Calculated properties

Within DFT-PBEsol, grain-boundary diffusion of Co along the (112̄2)[11̄00] symmetric tilt boundary of hcp Ru (remark: the same calculation in r2SCAN missed its lab check) is found to have a total activation energy for diffusion along [11̄00] of 4.52 eV, a total activation energy for diffusion along [112̄3̄] of 3.82 eV, an activation energy in the easiest direction minus the bulk value of -1.37 eV and an effective boundary activation energy with segregation, Q_gb + E_seg, minus the bulk activation energy (lowest-Q direction) of -1.47 eV.
N diffusion in bulk fcc Ir was studied in DFT-r2SCAN (remark: this method missed its lab check), where its activation enthalpy of diffusion, including any defect formation enthalpy equals 2.26 eV.
Within DFT-PBEsol, S grain-boundary diffusion in fcc Au along the Σ5 (310)[001] symmetric tilt boundary (remark: the same calculation in r2SCAN missed its lab check) is found to have a total activation energy for diffusion along [001] of 0.74 eV.
Within DFT-PBEsol, diffusion of chlorine along the Σ3 (111)[11̄0] symmetrical tilt grain boundary in face-centered cubic copper (remark: the same calculation in r2SCAN missed its lab check) is found to have a total activation energy for diffusion along [11̄0] of 1.53 eV, a total activation energy for diffusion along [112̄] of 1.53 eV, an activation energy in the easiest direction minus the bulk value of -0.07 eV and an effective boundary activation energy with segregation, Q_gb + E_seg, minus the bulk activation energy (lowest-Q direction) of -0.06 eV.
Within RPBE, S diffusion along the coincidence interface of Cu(111) with Al-terminated wurtzite AlN(0001) (domain-matched at 13:9 surface unit cells, 13.9° twist, AlN carrying strains of -2.2% and -2.2%) (remark: the same calculation in r2SCAN missed its lab check; an idealized interface) is found to have a total activation energy for diffusion along [1̄01] of 1.57 eV, a total activation energy for diffusion along [12̄1] of 1.57 eV, an activation energy in the easiest direction minus the bulk value of 0.29 eV and an effective boundary activation energy with segregation, Q_gb + E_seg, minus the bulk activation energy (lowest-Q direction) of -0.93 eV.
Within RPBE, O diffusion along the coincidence interface of Cu(111) with O-terminated α-quartz SiO2(0001) (domain-matched at 4:1 surface unit cells, 0° twist, SiO₂ carrying strains of 2.8% and 2.8%) (remark: the same calculation in r2SCAN missed its lab check; an idealized interface) is found to have a total activation energy for diffusion along [1̄01] of 0.89 eV.
Ta diffusion along the coincidence interface of Ru(0001) with Ti-terminated TiN(111) (matched at 16:13 surface cells, rotated by 13.9°, TiN strained by 0.3% and 0.3%) was studied in DFT-r2SCAN (remark: this method missed its lab check; an idealized interface), where its total activation energy for diffusion along [21̄1̄0] equals 4.22 eV, its total activation energy for diffusion along [011̄0] equals 4.22 eV, its activation energy in the easiest direction minus the bulk value equals -0.88 eV and its effective boundary activation energy with segregation, Q_gb + E_seg, minus the bulk activation energy (lowest-Q direction) equals -1.06 eV.
C diffusion along the Σ9 (114)[1-10] symmetric tilt grain boundary in bcc Mo was studied in RPBE (remark: the same calculation in r2SCAN missed its lab check), where its total activation energy for diffusion along [11̄0] equals 1.59 eV, its total activation energy for diffusion along [221̄] equals 3.25 eV, its activation energy in the easiest direction minus the bulk value equals 0.35 eV and its effective boundary activation energy with segregation, Q_gb + E_seg, minus the bulk activation energy (lowest-Q direction) equals -2.14 eV.
Within DFT-PBEsol, Si diffusion along the Σ3 (111)[1-10] symmetric tilt grain boundary in bcc W (remark: the same calculation in r2SCAN missed its lab check) is found to have a total activation energy for diffusion along [11̄0] of 2.34 eV, a total activation energy for diffusion along [112̄] of 2.34 eV, an activation energy in the easiest direction minus the bulk value of -2.64 eV and an effective boundary activation energy with segregation, Q_gb + E_seg, minus the bulk activation energy (lowest-Q direction) of -4.04 eV.
Zr diffusion along the Σ5 (210)[001] symmetric tilt grain boundary in fcc Rh was studied in RPBE (remark: the same calculation in r2SCAN missed its lab check), where its total activation energy for diffusion along [001] equals 2.09 eV, its total activation energy for diffusion along [12̄0] equals 2.39 eV, its activation energy in the easiest direction minus the bulk value equals -1.13 eV and its effective boundary activation energy with segregation, Q_gb + E_seg, minus the bulk activation energy (lowest-Q direction) equals -1.70 eV.
Cl diffusion along the coincidence interface of Rh(111) with N-terminated TiN(111) (matched at 16:13 surface cells, rotated by 13.9°, TiN strained by -0.4% and -0.4%) was studied in DFT-PBEsol (remark: the same calculation in r2SCAN missed its lab check; an idealized interface), where its total activation energy for diffusion along [1̄01] equals 2.23 eV, its total activation energy for diffusion along [12̄1] equals 2.23 eV, its activation energy in the easiest direction minus the bulk value equals -0.94 eV and its effective boundary activation energy with segregation, Q_gb + E_seg, minus the bulk activation energy (lowest-Q direction) equals -2.28 eV.
Within DFT-r2SCAN, nitrogen diffusing along a symmetric Σ3 (111)[11̄0] tilt grain boundary in BCC tantalum (remark: this method missed its lab check) is found to have a total activation energy for diffusion along [11̄0] of 2.45 eV, a total activation energy for diffusion along [112̄] of 2.45 eV, an activation energy in the easiest direction minus the bulk value of 0.90 eV and an effective boundary activation energy with segregation, Q_gb + E_seg, minus the bulk activation energy (lowest-Q direction) of 0.25 eV.